Simulation summary

Q: What does r²SCAN+U give for Mn3O4 (manganese(II,III) oxide) [I41/a, #88]?
A: The nearest neighbours (Mn–O) is 1.94 Å.

Q: What does r²SCAN+U give for CoTiF6 [R-3, #148]?
A: The distance to the next valence band of its spin is 0.00 eV.

Q: What does r²SCAN+rVV10 give for BaLaAu2Sb2 [P63/mmc]?
A: The wavelength (dip in reflectance) is 610 nm and the reflectance (dip in reflectance) is 38 %.

Task: estimate the r2SCAN result for LaRhIrSnP [P4/nmm, #129].
Answer: electrons per atom (filled shells, P 3p) 3.4 and band centre from the Fermi level (filled shells, P 3p) -5.30 eV